{"compound": "K3NbO9Ta2", "space_group": "P-3m1", "system": "neutral V_O (next to 2 Ta), calculated in a cell of 30 atoms", "method": "DFT (LDA)", "M_tot per cell [μ_B]": 0.005, "maximum spin magnetic moment on a single atom [μ_B]": 0.001}
{"compound": "Ge2Si2VW", "space_group": "P4/mmm", "system": "(110) facet, thickness t = 9.1 Å", "method": "DFT-r2SCAN", "work function Φ [eV]": 4.22}
{"compound": "β-tin Si", "system": "(001) facet, thickness t = 22.4 Å", "method": "DFT-PBEsol", "average distance from each atom to its closest neighbor [Å]": 2.438, "film thickness (nucleus to nucleus) [Å]": 21.00, "shortest nearest-neighbor distance [Å]": 2.392}
{"compound": "fluorite-type Al2Pt", "system": "(111) facet, thickness t = 13.6 Å", "method": "DFT-PBEsol", "surface energy σ [J/m²]": 1.33}
{"compound": "Se4SnTi", "space_group": "Imma", "system": "(110) facet, thickness t = 5.2 Å", "method": "DFT-PBEsol", "calculated direct band gap [eV]": 0.606}
{"compound": "GeNiPdSi", "system": "(010) surface slab, roughly 12 angstroms thick, using the ordered phase's crystallographic axes, outermost germanium atoms replaced by tin", "method": "DFT-PBE", "average distance from each atom to its closest neighbor [Å]": 2.411, "height difference Δz between the highest and lowest atoms [Å]": 11.34, "separation between a replacement atom and the closest atom in the rest of the thin film [Å]": 2.638}
{"compound": "ordered Ta0.5Nb0.5Ru", "space_group": "P2/m", "system": "(100) facet, thickness t = 13.5 Å", "method": "rev-vdW-DF2", "work function Φ [eV]": 4.65}
{"compound": "ordered Hf0.5Zr0.5O2", "space_group": "Pmn2_1", "system": "Ti_Zr, 1 of 4 replaced", "method": "DFT-PBE", "remark": "doubtful: it includes the strain energy of another functional's geometry", "substitutional energy [eV]": 1.52}
{"compound": "Sn2SiGeO8", "space_group": "P1", "method": "DFT-HSE06", "remark": "doubtful: it includes the strain energy of another functional's geometry", "energy relative to the composition-weighted average of SnSiO4 and SnGeO4 in their C2 forms [meV per atom]": 4.573}
{"compound": "C2SiTi", "space_group": "P3m1", "method": "DFT-PBE", "electron effective mass m* [m₀]": 0.78}
{"compound": "AlGaMgO4", "space_group": "R3m", "system": "N_O (next to 1 Ga and 3 Mg), 25% N doping", "method": "SCAN", "M_tot per cell [μ_B]": 1, "maximum spin magnetic moment on a single atom [μ_B]": 0.733}
{"compound": "CrSe2Ti", "space_group": "P-3m1", "system": "(10-10) facet, thickness t = 12.7 Å", "method": "DFT-PBE", "average distance from each atom to its closest neighbor [Å]": 2.563, "film thickness (nucleus to nucleus) [Å]": 11.74, "shortest nearest-neighbor distance [Å]": 2.475}